Calculated properties

| crystal | case | functional | remark | In 3d BE shift vs. mean In BE of the defect-free film [eV] |
|---|---|---|---|---|
| reduced-density amorphous InGaZnO4 (ρ = 5.24 g cm⁻³) | In atom (with a share of the trapped electrons; neighbours O at 2.12, 2.15 and 2.23 Å; nearest metal Ga at 2.72 Å; 3.9 Å from the defect) at an O vacancy holding one H (charge -1; as H on metal; the missing O was bonded to 2 In and 1 Ga; nearest metals Ga at 1.8 Å, In at 2.2 Å, In at 2.5 Å, Ga at 3.2 Å and In at 3.5 Å) | r2SCAN ΔSCF | not checked against measurements; a learned potential made the glass; metals trap two of the electrons, and in HSE06 such forms are almost never as stable as charge +1; includes a lasting rearrangement of the glass; without the cell's charged background, about 0.2 eV higher per unit of positive charge | -0.33 |